According to PBEsol on HSE06 geometries, a pair made of barium at the hafnium position and an oxygen vacancy (Ba_{Hf}–V_{O}) in monoclinic HfO2 (charge -1, spin 1/2, on the O site with 3 Hf at a mean 2.08 Å, about C1 symmetry, nucleus: Hf with 6 O at 1.99 to 2.24 Å, 3.59 Å from the atom with the most spin) (remark: hardly checked against measurements for such a metal; the orbital term is left out, and may be large; the isotropic part lacks core polarization) has an isotropic component of the ¹⁷⁷Hf hyperfine tensor of 135 MHz and a dipolar ¹⁷⁷Hf hyperfine coupling constant T (A∥ = a_iso + 2T) of 12.2 MHz.